Computed values

Tm6RuO12 (space group R-3, No. 148) / HSE (remark: 4f levels left out) / computed least direct gap: 0.94 eV
orthorhombic triiron boride / r²SCAN / volume: 9.9 Å³/atom